Simulation summary

Within PBE, TiZrO4 in I-4m2, #119 is found to have a lattice parameter a of 3.919 Å, a lattice parameter c of 10.26 Å, a density ρ of 4.278 g/cm³ and a mean nearest-neighbour distance of 1.999 Å. When TiZrO4 (orthorhombic, Pbcn) is measured, the density is 5.15 g/cm³ (theoretical density from unit cell).
Zn2RuTa in Fm-3m, #225 was studied in PBE, where its DOS near EF (about ±0.2 eV) equals 0.431 states/eV per atom and its avg. Fermi velocity vF equals 4.941 10⁵ m/s.
IrRhCu6 in P-6m2 was studied in PBEsol, where its lattice parameter a equals 5.178 Å, its lattice parameter c equals 4.191 Å, its density ρ equals 11.54 g/cm³, its mean nearest-neighbour distance equals 2.565 Å, its d_min(Rh–first shell) equals 2.586 Å and its longest Rh–X distance (X = first-shell neighbor) equals 2.589 Å.
Within PBEsol, a 2D sheet of W2NbS3Se3 is found to have a workfunction of 5.51 eV.